Simulation summary

bare, unpassivated NiSi(010) (space group No. 62, Pnma setting, b shortest), Ta atom (in C8H24N4Ta; bonded to 4 N, and to 2 Ni of the surface) of reacted Ta(NMe2)5 (split into C8H24N4Ta (on Ni and Si) and C2H6N (on Ni and Si)), surface coverage 0.44 nm⁻² by r2SCAN+rVV10 (remark: the thin slab distorts; the surface is metastable, as it has a lower form; other products may be lower) => Ta-N bond length (min) 1.96 Å, largest bond length d(Ta–N) 2.18 Å, minimum adsorbate–substrate bond length d(Ta–Ni) 2.66 Å, length of the longest bond from tantalum to surface nickel 2.80 Å, height above the topmost non-hydrogen atom of the adsorbate-free surface 2.5 Å
bare θ-TaN(0001), ending in Ta, surface Ta atom (bonded to 3 N, and to Mo of the adsorbate; level with the adsorbate-free surface's top heavy atom) beside reacted MoCl5 (split into Cl2Mo (on Ta) and 3 × Cl (on Ta)), surface coverage 1.12 nm⁻² by r2SCAN+rVV10 (remark: the surface is metastable, as it has a lower form; other products may be lower) => Ta-N bond length (min) 2.23 Å, largest bond length d(Ta–N) 2.25 Å, surface–adsorbate Ta–Mo bond length 2.55 Å